Crystal	Symmetry	System	Functional	Remark	Result
gas-phase dissociative ionization e⁻ + tBuCOOH → (CH3)2CC(O)OH + CH3⁺ + 2 e⁻	-	parent molecule: pivalic acid	PBE0-D3(BJ)//ωB97X-D3(BJ)	-	thermochemical reaction threshold ΔE(0 K) 13.11 eV
cubic rocksalt (B1) GaN with zinc and tantalum substituting 16.7% and 8.33% of the cations, respectively	-	stress-free, Ga<sub>36</sub>Zn<sub>8</sub>Ta<sub>4</sub>N<sub>48</sub> SQS supercell, one configuration	HSE06 on r2SCAN+rVV10 geometries	this method missed its lab check	theoretical energy band gap (counting any defect levels) 2.34 eV
underdense amorphous InGaZnO<sub>4</sub> of density 5.53 g/cm³	-	O atom (bonded to 1 In, 1 Ga and 1 Zn at 1.84 to 2.16 Å), defect-free quenched configuration #1	LAK on r2SCAN geometries	such values missed their lab check; a learned potential made the glass	nuclear quadrupole coupling constant C_Q of ¹⁷O 4.25 MHz
hydroxylated m-HfO<sub>2</sub>(001) with 7.6 bridging OH/nm²	-	band of the antisymmetric Si-C stretch of CH3 bonded to Si (mixed with the rock of CH3 bonded to Si; one mode per cell) at the reacting site after the step O-H* + SiMe3(NMe2) → O-SiMe3* + HNMe2, computational cell 1.1 nm² in area	PBEsol	such values missed their lab check in r2SCAN+rVV10; the product may have lower forms	harmonic normal-mode frequency 665 cm⁻¹
reactant adduct of the vapor-phase abstraction step MoO<sub>2</sub>Br<sub>2</sub> + H → MoO<sub>2</sub>Br + HBr	-	S = 1/2	PBE0-D3(BJ)//ωB97X-D3(BJ)	not checked against measurements	enthalpy relative to the separated reactants at 298 K -23.4 kJ mol⁻¹
ZrAl intermetallic	Cmcm	substitutional O (O_Al) in the off-centre configuration	RPBE	not checked against measurements; may depend on the cell's size	formation energy relative to the most stable O site in the extreme Zr-rich limit, where a native defect has zero formation energy 0.33 eV; formation energy relative to the most stable O site in the extreme Al-rich limit, where a native defect has zero formation energy 1.51 eV; formation energy relative to the most stable O site, at the midpoint of the chemical potential range 0.92 eV
N dangling bond (backed by two Si and one Ga) near the interface of Si<sub>3</sub>N<sub>4</sub> on the polar faces of Al<sub>0.25</sub>Ga<sub>0.75</sub>N	-	1.5 Å into the amorphous Si3N4 from interface 1, the metal face, (0001), of Al0.25Ga0.75N against Si3N4, total charge 0, reaction: N• + H2 → N-H + H	HSE06 + transition-state theory with a kT/h prefactor	one path at one site in one model; the bonds that change differ from those named; the released atom ends up bonded, not free; more than one step, with one saddle converged; not checked against measurements	decadic logarithm of the ZPVE-corrected rate constant of the reverse reaction in s⁻¹ at 125 °C -17.0; decadic logarithm of the ZPVE-corrected rate constant of the reverse reaction in s⁻¹ at 400 °C -4.5
gas-phase formation of MoO<sub>2</sub>BrCl and SiH<sub>2</sub>BrCl from MoO<sub>2</sub>Br<sub>2</sub> and SiH<sub>2</sub>Cl<sub>2</sub> via ligand exchange	-	-	transition-state theory with Eckart tunneling on PW6B95-D3(BJ)//ωB97X-D3(BJ)	not checked against measurements	log₁₀[k<sub>∞</sub>(100 °C)/(cm³ molec⁻¹ s⁻¹)] -29.4; log₁₀[k<sub>∞</sub>(200 °C)/(cm³ molec⁻¹ s⁻¹)] -26.4; log₁₀[k<sub>∞</sub>(300 °C)/(cm³ molec⁻¹ s⁻¹)] -24.4; log₁₀[k<sub>∞</sub>(400 °C)/(cm³ molec⁻¹ s⁻¹)] -22.9
H2 adsorbed on Ir(111) precovered with 1.9 CH2CHCH2 per nm²	-	1.03 nm² cell	rev-vdW-DF2	-	q<sub>Bader</sub>(ads) -0.01 e; adsorption-induced work function change 0.00 eV; harmonic ν<sub>max</sub> of the adsorbate 4227 cm⁻¹
Mn substituting for Al at the Σ5 (210)[001] symmetric tilt grain boundary in L12 Al3Sc	-	substituting for Al 2.9 Å from the boundary plane, one solute atom per 1.12 nm²	r²SCAN	not checked against measurements	energy change on moving the solute from a substitutional site in bulk Al<sub>3</sub>Sc to the segregation site -0.27 eV
gas-phase formation of TaF<sub>4</sub>I and SiH<sub>2</sub>FI from TaF<sub>5</sub> and SiH<sub>2</sub>I<sub>2</sub> via ligand exchange	-	-	ωB97X-D3(BJ)	-	Ta-I bond length in the first product (bond formed by the reaction) 2.60 Å; Mayer bond order of the new Ta-I bond in the first product 1.23; Ta Hirshfeld charge (first product) 0.86 e; length of the newly formed Si–F bond in the second product 1.60 Å; Si-F Mayer BO (bond formed, product 2) 1.11; q<sub>Hirshfeld</sub>(Si) in product 2 0.39 e
tBuCOOH adsorbed on bare θ-TaN(0001), ending in Ta	-	molecular adsorption, coverage 1.12 nm⁻²	rev-vdW-DF2	the same calculation in r2SCAN+rVV10 missed its lab check; the surface is metastable, as it has a lower form; at best metastable, as a reacted form is lower in r2SCAN+rVV10	adsorption energy E<sub>ads</sub> (negative = exothermic) -2.62 eV